{"compound": "pristine monoclinic HfO2(-111)", "system": "Cl atom (bonded to Hf of the surface) of the adsorbed product of the step HfCl4 → HfCl3* + Cl*, coverage 0.76 per nm²", "method": "PBEsol ΔSCF on r2SCAN+rVV10 geometries", "remark": "its lab check passed, but had no case like this; the product may have lower forms", "binding energy E_b of the chlorine 2p3/2 level with respect to the vacuum level of the surface without adsorbates (calibrated to one measured line) [eV]": 202.68}
{"compound": "GaN", "space_group": "P63mc", "system": "slip by 1/3[1-100] on (0001), in the glide set, under 3% tensile strain along the plane's normal, counting the work against that constant stress", "method": "LDA on r2SCAN geometries", "remark": "not checked against measurements", "unstable stacking-fault energy, relaxed only along the normal [mJ/m²]": 1760, "generalized stacking fault energy (GSFE) at the end of the slip path, relaxed only normal to the fault plane [mJ/m²]": 35.8}
{"compound": "TiO2 (rutile)", "system": "(110) film at +2% biaxial strain, space group Ima2, the ideal rutile cell's axes a ≤ b", "method": "PBEsol", "remark": "not checked against measurements", "lattice parameter a [Å]": 4.615, "unit cell parameter b [Å]": 4.615, "length of lattice vector c [Å]": 2.998, "V per formula unit [Å^3]": 31.91, "maximum lattice angle deviation from 90° [degrees]": 1.8}
{"compound": "gas-phase reaction Ga(hmds)3 → Ga(hmds)2 + hmds", "system": "hmds: bis(trimethylsilyl)amido", "method": "ωB97M(2)//PBE0-D3(BJ)", "remark": "not checked against measurements", "bond-breaking enthalpy at 298 K [kJ mol⁻¹]": 398.9}
{"compound": "ZrSiO4", "space_group": "I41/amd", "system": "vacancy of O next to interstitial H, in its lowest form at each charge", "method": "r2SCAN", "remark": "the supercell may bias an open shell's anisotropy; not checked against measurements", "∂E^f/∂ε_biax, (001) plane, tensile ε > 0, q = -2, E_F = VBM [meV/%]": 29, "strain derivative of the defect formation energy for uniaxial stress along [100] (tensile strain positive), charge state -2, E_F at the VBM, minimum over defect orientations [meV/%]": -29, "maximum strain derivative of the defect formation energy over orientations, uniaxial tension along [100], charge state -2, Fermi level at the VBM [meV/%]": 57}
{"compound": "RhGa3", "space_group": "Cmcm", "system": "r2SCAN structure, axes a < c < b", "method": "r2SCAN", "average carrier speed at the Fermi level [×10⁵ m/s]": 6.46}
{"compound": "gaseous CoF3⁻", "system": "quartet, anion of: cobalt trifluoride", "method": "ωB97X-D3(BJ)", "distance from the cobalt centre to a ligand fluorine atom [Å]": 1.851, "smallest F–Co–F valence angle [degrees]": 115, "widest F–Co–F angle [degrees]": 123}
{"compound": "Si", "system": "nearest-neighbor Se_Si–V_Si pair, net spin 2 μB at charge 0 and 1 μB at charge -1", "method": "r2SCAN + one-dimensional multiphonon theory with HSE06 coupling", "remark": "the spin is unsure; one charge would lose its carrier to a band; such values missed their lab check badly, and real capture can be far faster", "direct multiphonon electron capture cross-section at 300 K, charge state 0 [cm²]": 5.3e-17}
{"compound": "substitutional In on one Si site 2.5 Å below the Si-terminated (112) surface of tetragonal WSi2", "method": "rev-vdW-DF2", "remark": "this method missed its lab check on pure metals; metastable, as a structure with a displaced host atom lies over 1 eV lower", "formation energy of substitutional In at the Si site relative to InH3(g) − 3/2 H2(g) and Si(s) [eV]": 0.49, "E_segr from a like site at 4.4 Å depth to this site (negative if exothermic) [eV]": 0.26}
{"compound": "[Mn(NH3)6]²⁺ in aqueous solution", "system": "octahedral, sextet", "method": "ωB97M-V/SMD//B3LYP-D4 with no outer waters", "intrinsic atomic orbital (IAO) charge of the Mn atom [e]": 1.41, "avg. IAO charge per bound NH3 [e]": 0.10, "partial charge on the most positive H atom from intrinsic atomic orbital analysis [e]": 0.324, "atomic spin population of manganese": 4.80}
{"compound": "an extra Na atom in amorphous CaMgSi2O6", "system": "Fermi level at mid-gap", "method": "r2SCAN+rVV10 on r2SCAN geometries", "remark": "not checked against measurements; a learned potential made the glass", "energetically favoured charge state [e]": 1}
{"compound": "clean Ru(0001) surface versus an a-SiO2 surface with 4.1 OH groups per nm²", "system": "initial uptake of tricarbonyl(trimethylenemethane)ruthenium after the inhibitor benzenethiol (100 Pa; a layer with a one-molecule gap in each cell wherever it stays), precursor at 10 Pa", "method": "transition-state theory on r2SCAN+rVV10 (no better than guessing on published processes)", "remark": "this method missed its lab check on sticking probabilities; first steps on ideal surfaces, not a film's selectivity; one patch of a glass that a learned potential made; the reference surface relaxed to a lower form; the slab has a lower form; this approach missed its lab check on selectivity; uptake on Ru(0001) may be too high", "lg of the substrate-to-substrate uptake rate ratio, Ru(0001) divided by SiO2, T = 150 °C": 7.6}